Simulation summary

Q: What does DFT (r2SCAN) give for CuLi₄Sn₂Y (R3m)?
A: The shear modulus μ is 31.5 GPa and the E is 78.4 GPa.